Calculated properties

Ru-doped Σ19 (116)[1-10] symmetric tilt grain boundary of bcc Mo, solute in place of Mo, solute density per area 1.63 nm⁻²; PBEsol + Landauer transport (remark: the same calculation in r2SCAN missed its lab check on pure metals' clean boundaries; may not be converged); impurity-induced excess boundary resistance (resistance × area): -0.018 fΩ m²; resistance-area product: 0.802 fΩ m²; electron reflection coefficient R (mean): 50.5 %; G/A (Landauer): 0.6296 ×10¹⁵ S/m²
O solute at the 52.2° asymmetric Σ75 (3 -4 0)/(2 -11 10) boundary in NiAl (CsCl structure), energetically lowest configuration sampled, 3.25 solute atoms per square nanometre; r²SCAN + Landauer transport (remark: this method missed its lab check on pure metals' clean boundaries; includes any change in the boundary's own structure; a lower structure may exist; may depend on the cell's size; may not be converged); impurity-induced excess boundary resistance (resistance × area): 0.292 fΩ m²
Ta solute at the (11-23)[1-100] STGB in hcp Ru, solute in place of Ru, solute density per area 3.63 nm⁻²; r²SCAN + Landauer transport (remark: this method missed its lab check on pure metals' clean boundaries; may not be converged); impurity-induced excess boundary resistance (resistance × area): 0.038 fΩ m²; resistance-area product: 0.687 fΩ m²; electron reflection coefficient R (mean): 54.5 %; G/A (Landauer): 0.7924 ×10¹⁵ S/m²
Cl at the Σ11 (332)[1-10] symmetric tilt grain boundary in fcc Cu, substituting for Cu, 3.34 solute atoms per nm²; r²SCAN + Landauer transport (remark: this method missed its lab check on pure metals' clean boundaries; the solute changed the boundary's structure; may not be converged); impurity-induced excess boundary resistance (resistance × area): 0.333 fΩ m²; resistance-area product: 0.515 fΩ m²; electron reflection coefficient R (mean): 36.6 %; G/A (Landauer): 0.7113 ×10¹⁵ S/m²